amorphous Si3N4, surface groups: 4.3 NH2/nm² + 4.3 NH/nm², tricarbonyl(trimethylenemethane)ruthenium adsorbed on a full inhibitor layer of pinacolborane (bound by HBpin + H* → BC6H12O2* + H2; 1.7 per nm²), less one molecule per cell,, slab cell with a surface area of 1.16 nm² by ωB97M-V//r2SCAN+rVV10 (remark: not checked against measurements; one patch of a glass that a learned potential made; the slab has a lower form) => ΔE_ads for the molecularly adsorbed state (negative = stable) -0.89 eV
clean Ru(0001) surface, reaction CoCp(CO)2 → Co(C5H5)(CO)* + CO* (CoCp(CO)2 = dicarbonyl(cyclopentadienyl)cobalt) at a full inhibitor layer of acetic acid (bound by AcOH → C2H3O2* + ½ H2; 7.6 per nm²), A = 1.57 nm², P = 10 Pa by transition-state theory on rev-vdW-DF2//r2SCAN+rVV10 (remark: not checked against measurements; from a constrained structure, not a true saddle; its electronic state is in doubt; the final products' energy is unknown; the inhibitors move aside, over an unknown barrier; with estimated vibrations) => log10 of the net rate per site in s⁻¹ at 150 °C, ignoring competing reactions -80.0, log10 of the net rate per site in s⁻¹ at 250 °C, ignoring competing reactions -65.0, log10 of the net rate per site in s⁻¹ at 350 °C, ignoring competing reactions -54.8
bare Cu(111), reaction HfCl4 → HfCl3* + Cl* at a full inhibitor layer of CF3C2H4SH (bound by CF3C2H4SH → C3H4SF3* + ½ H2; 6.1 per nm²), less one molecule per cell,, 1.48 nm² cell by r2SCAN+rVV10 (remark: the inhibitors move aside, over an unknown barrier; the reference layer relaxed to a lower form) => reacting Hf-Cl distance at the transition state 3.58 Å, reacting Cl-Cu distance at the transition state 2.27 Å
hydroxylated rutile SnO2(110), with 4.7 terminal OH and 4.7 bridging OH per nm², reaction O-H* + HfCl4 → O-HfCl3* + HCl at a full inhibitor layer of (dimethylamino)trimethylsilane (bound by SiMe3(NMe2) + H* → SiC3H9* + C2H7N; 2.3 per nm²), less one molecule per cell,, 1.29 nm² cell by HSE06-D3(BJ)//r2SCAN+rVV10 (remark: not checked against measurements; sensitive to the slab's thickness) => ΔE_rxn (separated reactants → adsorbed products) -1.40 eV, net reaction energy with reactants and products at infinite separation -1.17 eV
amorphous HfO2 with 6.7 OH per nm², reaction O-H* + Hf(NMe2)4 → O-Hf(NMe2)3* + HNMe2 (Hf(NMe2)4 = tetrakis(dimethylamido)hafnium) at a full inhibitor layer of benzotriazole (bound by benzotriazole + OH* → C6H4N3* + H2O; 4.2 per nm²), 1.19 nm² cell, gas at 10 Pa by transition-state theory on ωB97M-V//r2SCAN+rVV10 (remark: not checked against measurements; a higher saddle may lie on the way; a surface atom is drawn up, over an unknown barrier; an unconfirmed saddle; one patch of a glass that a learned potential made; with estimated vibrations) => log10 of the net rate per site in s⁻¹ at 150 °C, ignoring competing reactions -36.1, log10 of the net rate per site in s⁻¹ at 250 °C, ignoring competing reactions -30.3, log10 of the net rate per site in s⁻¹ at 350 °C, ignoring competing reactions -26.3
amorphous SiO2 with 4.1 Si-CH3 groups/nm², tetrakis(ethylmethylamido)hafnium adsorbed, slab cell with a surface area of 1.45 nm² by transition-state theory on HSE06-D3(BJ)//r2SCAN+rVV10 (remark: not checked against measurements; one patch of a glass that a learned potential made; the slab may have a lower form) => Arrhenius E_des for intact molecular desorption at 250 °C 0.90 eV, log10 of the rate coefficient for molecular desorption in s⁻¹ at 150 °C 8.4, log10 of the rate coefficient for molecular desorption in s⁻¹ at 250 °C 10.5, log10 of the rate coefficient for molecular desorption in s⁻¹ at 350 °C 11.9, log10 of the rate coefficient for molecular desorption in s⁻¹ at 450 °C 12.8
native oxide of tungsten, modeled as amorphous WO3 with 4.1 OH per nm², reaction O-H* + Ru(tmm)(CO)3 → O-Ru(CO)3(tmm·H)* (Ru(tmm)(CO)3 = tricarbonyl(trimethylenemethane)ruthenium) at a full inhibitor layer of 3-hexyne (bound by hexyne + H* → C6H11*; 2.7 per nm²), less one molecule per cell,, slab cell with a surface area of 1.46 nm² by r2SCAN+rVV10 (remark: one patch of a glass that a learned potential made) => reacting H-C distance at the transition state 1.32 Å, reacting Ru-O distance at the transition state 3.40 Å, reacting O-H distance at the transition state 1.40 Å, reacting Ru-C distance at the transition state 2.37 Å
bare W(110), reaction HfCpCl3 → Hf(C5H5)Cl2* + Cl* (HfCpCl3 = trichloro(cyclopentadienyl)hafnium) at a full inhibitor layer of butanethiol (bound by BuSH → C4H9S* + ½ H2; 6.1 per nm²), 1.48 nm² cell by r2SCAN+rVV10 (remark: not checked against measurements; from a constrained structure, not a true saddle; its electronic state is in doubt) => ΔETS (vs. separated reactants) 5.02 eV, transition-state energy relative to the adsorbed state 5.34 eV